Compound  Space group  Case  Theory  0–0 transition energy for electron capture starting from charge state +1 [eV]  Reorganisation energy λ for electron capture by a centre of charge +1 [eV]  avg. phonon energy (e⁻ capture at q = +1) [meV]  Lower limit of the Huang-Rhys parameter for electron capture at q = +1  Classical activation energy for non-radiative electron capture by a centre of charge +1 [eV]  Peak emission energy Eem for electron capture at charge +1 (if radiative) [eV]
Ga3AlP4  I-42m  interstitial P  r²SCAN with HSE06 band edges  1.17  0.68  16  41.7  0.09  0.49